DFT results

crystal & symmetry & case & method & remark & result \\
\hline
tetragonal Cu$_{2}$PSe$_{4}$ & I-42m & - & DFT (PBEsol) & - & lowest Γ-point phonon frequency excluding acoustic modes (imaginary reported as negative) 65.92 cm⁻¹; phonon-limited basal-plane resistivity at room temperature 111.7 μΩ·cm; c-axis resistivity due to electron-phonon scattering at room temperature 98.45 μΩ·cm; electron-phonon interaction constant lambda 0.648; electron mean free path at room temperature 1.945 nm \\
A15 V3Ga & Pm-3n & on the lattice of V3Al & MACE-MPA-0 (machine-learned potential) & - & lowest Γ-point phonon frequency excluding acoustic modes (imaginary reported as negative) -76.26 cm⁻¹ \\
tetragonal InRh$_{2}$Ti & P4/mmm & - & PET-MAD-S 1.6 (machine-learned potential) & doubtful: it relaxed to a cell whose proportions differ from the given one's by over 8% & lowest Γ-point phonon frequency excluding acoustic modes (imaginary reported as negative) 87.14 cm⁻¹ \\
cubic Mg$_{2}$C & Fm-3m & +1.5% isotropic strain within the (001) plane & r2SCAN meta-GGA & - & lowest Γ-point phonon frequency excluding acoustic modes (imaginary reported as negative) 361.4 cm⁻¹; average electronic part of the relative permittivity 7.990; long-wavelength refractive index n$_{∞}$ averaged over polarisation directions 2.827 \\